GeSi₉ in I4̄m2, #119 by GFN1-xTB (tight binding) → elastic constant C13 61.29 GPa, elastic constant C33 125.2 GPa, elastic constant C44 55.53 GPa, Poisson's ratio (Hill average) 0.270, Vickers hardness (empirical estimate) 6.815 GPa
MgZnSe₂ in R3m, #160 by PBEsol → elastic constant C13 35.94 GPa, elastic constant C33 97.31 GPa, elastic constant C44 15.92 GPa
Zr3Ge3N8 in R-3m by PBEsol → elastic constant C13 135.5 GPa, elastic constant C33 371.7 GPa, elastic constant C44 63.11 GPa
InGaSSe in R3m, #160 by PBE+D3(BJ) → elastic constant C13 11.71 GPa, elastic constant C33 36.98 GPa, elastic constant C44 11.60 GPa
MgCdZn₂O₄ in P3m1, #156 by LDA → elastic constant C13 110.7 GPa, elastic constant C33 217.4 GPa, elastic constant C44 24.96 GPa, Poisson's ratio (Hill average) 0.391, longitudinal speed of sound in a polycrystal 5.718 km/s, transverse speed of sound in a polycrystal 2.423 km/s
SnSi₆C₇ in R3m, #160 by GFN1-xTB (tight binding) → elastic constant C13 82.94 GPa, elastic constant C33 428.4 GPa, elastic constant C44 99.18 GPa
In₂SeS in P3̄m1, #164 by revPBE+D3(BJ) → elastic constant C13 16.44 GPa, elastic constant C33 50.57 GPa, elastic constant C44 12.39 GPa
Al₂PAs in R3m, #160 by PBEsol → elastic constant C13 42.47 GPa, elastic constant C33 152.8 GPa, elastic constant C44 37.23 GPa, Poisson's ratio (Hill average) 0.274, Vickers hardness (empirical estimate) 6.384 GPa, longitudinal speed of sound in a polycrystal 6.660 km/s
lithium tetraselenophosphate in I4̄2m, #121 by PBE → elastic constant C13 24.39 GPa, elastic constant C33 31.42 GPa, elastic constant C44 15.41 GPa, Poisson's ratio (Hill average) 0.338, longitudinal speed of sound in a polycrystal 3.565 km/s, transverse speed of sound in a polycrystal 1.762 km/s
Al3As2Sb in P3m1 by PBE → elastic constant C13 27.99 GPa, elastic constant C33 128.1 GPa, elastic constant C44 27.93 GPa, Poisson's ratio (Hill average) 0.259, Vickers hardness (empirical estimate) 5.160 GPa
YScIn₂N₄ in R3̄m, #166 by PBEsol → elastic constant C13 98.51 GPa, elastic constant C33 327.9 GPa, elastic constant C44 76.83 GPa, Poisson's ratio (Hill average) 0.276, longitudinal speed of sound in a polycrystal 6.731 km/s, transverse speed of sound in a polycrystal 3.744 km/s
Li₂ScInO₄ in I4̄m2, #119 by PBEsol → elastic constant C13 76.92 GPa, elastic constant C33 86.19 GPa, elastic constant C44 79.48 GPa, Poisson's ratio (Hill average) 0.256, longitudinal speed of sound in a polycrystal 6.364 km/s, transverse speed of sound in a polycrystal 3.644 km/s
CoZnTe₂ in P3̄m1, #164 by PBEsol → elastic constant C13 68.56 GPa, elastic constant C33 121.2 GPa, elastic constant C44 39.36 GPa, Poisson's ratio (Hill average) 0.343, longitudinal speed of sound in a polycrystal 4.040 km/s, transverse speed of sound in a polycrystal 1.974 km/s
NbCo₂Al in P4/mmm, #123 by PBE → elastic constant C13 144.5 GPa, elastic constant C33 293.1 GPa, elastic constant C44 115.1 GPa, Poisson's ratio (Hill average) 0.295, longitudinal speed of sound in a polycrystal 6.413 km/s, transverse speed of sound in a polycrystal 3.455 km/s
ScAlP₂ in P3m1, #156 by PBEsol → elastic constant C13 61.03 GPa, elastic constant C33 102.2 GPa, elastic constant C44 8.42 GPa, Poisson's ratio (Hill average) 0.405
InGaSe₂ in P6₃mc, #186 by PBE+D3(BJ) → elastic constant C13 11.09 GPa, elastic constant C33 38.23 GPa, elastic constant C44 8.98 GPa
PbAl2SnO6 in R3 by PBE → elastic constant C13 62.12 GPa, elastic constant C33 249.5 GPa, elastic constant C44 54.55 GPa, Poisson's ratio (Hill average) 0.288
BiSbSe₂Te in R3m, #160 by PBE+D3(BJ) → elastic constant C13 26.33 GPa, elastic constant C33 47.83 GPa, elastic constant C44 33.17 GPa
MgCd₂ZnS₄ in P3m1, #156 by PBEsol → elastic constant C13 45.44 GPa, elastic constant C33 106.9 GPa, elastic constant C44 16.41 GPa, Poisson's ratio (Hill average) 0.361, longitudinal speed of sound in a polycrystal 4.698 km/s, transverse speed of sound in a polycrystal 2.193 km/s
InAl₄P₂As₃ in R3m, #160 by PBEsol → elastic constant C13 39.93 GPa, elastic constant C33 143.2 GPa, elastic constant C44 33.43 GPa
MoSeTe in R3m, #160 by PBE+D3(BJ) → elastic constant C13 21.44 GPa, elastic constant C33 64.04 GPa, elastic constant C44 27.61 GPa, Poisson's ratio (Hill average) 0.207
CdHgZnS₃ in P3m1, #156 by PBEsol → elastic constant C13 47.39 GPa, elastic constant C33 115.6 GPa, elastic constant C44 17.45 GPa, Poisson's ratio (Hill average) 0.360, longitudinal speed of sound in a polycrystal 4.004 km/s, transverse speed of sound in a polycrystal 1.871 km/s
BiSbI6 in R3 by PBE+D3(BJ) → elastic constant C13 5.86 GPa, elastic constant C33 18.61 GPa, elastic constant C44 6.04 GPa, Poisson's ratio (Hill average) 0.254
Mg₂CdHg₂S₅ in I4̄m2, #119 by LDA → elastic constant C13 58.01 GPa, elastic constant C33 71.67 GPa, elastic constant C44 26.07 GPa, Poisson's ratio (Hill average) 0.377, longitudinal speed of sound in a polycrystal 4.137 km/s, transverse speed of sound in a polycrystal 1.838 km/s